Calculations on Hf2NbSi4Ta3W2 (space group #6) with r2SCAN yield a polycrystalline transverse sound velocity of 3.042 km/s and a Debye temperature (elastic) of 398.6 K.

Calculations on a Cr-on-Mo substitution (Cr(Mo)) in Mo6Ta2Ti (space group #162) (site fraction 1/18) with r2SCAN+rVV10 yield an electronic density of states near the Fermi level (within about 0.4 eV) of 0.670 states/eV per atom.

With r2SCAN+SOC, we obtain for Pd5Sn (space group Cmme) (remark: doubtful: it includes the strain energy of another functional's geometry) a ΔE_f of -0.4 eV per atom.

Calculations on Zr3Ti3Ge2Si (space group P-62m) with PET-OMat-S (machine-learned potential) yield a min. optical phonon freq. at Γ (imag. as negative) of 136.0 cm-1.

With TM, we obtain for Ag3AuCa2Ge2S4Se4 (space group #3) a conduction-band effective mass of 0.31 m₀.

With HSE06, we obtain for a Hg-on-Tl substitution (Hg(Tl)) in CsTeTl (space group #156) (site fraction 1/9) a substitution energy E_sub of 0.7 eV.

With MEAM (force field), we obtain for Cu4Pd (space group #12) (remark: without LO-TO splitting) a top zone-centre optical mode of 210 cm-1.

Calculations on a neutral Mn vacancy (site 2 of 2) in K2Mn3S4 (space group P2/c) (36-atom cell) with HSE06 (remark: not the ground state) yield a calculated widest band gap in the vicinity of the Fermi level of 2.157 eV, a calculated energy separation between the highest filled and lowest empty states of 0.000 eV, a net spin magnetization integrated over the cell of 53 Bohr magnetons and a maximum local spin moment of 4.420 Bohr magnetons.

With r2SCAN+SOC, we obtain for the (11-20) surface of Pt2ZnGe2 (space group P-3m1) (8.6 Å film) an electronic density of states near the Fermi level (within about 0.2 eV) of 0.261 states/eV per atom.

With PET-OMat-S (machine-learned potential), we obtain for a Nb-on-Cr substitution (Nb(Cr)) in AlCrMn (space group #107) (site fraction 1/9) a substitution energy E_sub of 0.7 eV.

With r2SCAN, we obtain for a neutral missing C atom (Va(C)) (site 6 of 6) in C6NbTa3V2 (space group #156) (periodic cell with 48 atoms) an electronic density of states near the Fermi level (within about 0.4 eV) of 0.375 states/eV per atom.

Calculations on Ga2La5 (space group #15) with r2SCAN yield a cell length a of 10.61 Å, a cell length b of 15.29 Å and a c-axis length of 6.829 Å.

Calculations on the (100) face of NbSi2Ta2 (space group #127) (13.4 Å slab) with LDA yield a calculated energy band gap of 0.0 eV.

Calculations on a neutral missing Sb atom (V(Sb)) (4-fold site) in Ir4Sb3SnSr2 (space group #115) (periodic cell with 30 atoms) with r2SCAN yield a mean outward relaxation of the nearest neighbours around the defect of 0.089 Å and a max. displacement of host atoms of 0.184 Å.

With MACE-MPA-0+D3(BJ) (machine-learned potential), we obtain for a neutral Ca vacancy in Ca2CdI6 (space group C2/m) (27-atom cell, from the pure elements) an energy of formation of 6.3 eV.

Calculations on neutral H in an interstitial position (H(i)) in F6KLiRh (space group #149) (periodic cell with 27 atoms) with r2SCAN yield a net spin magnetization integrated over the cell of 2 Bohr magnetons and a maximum local spin moment of 0.568 Bohr magnetons.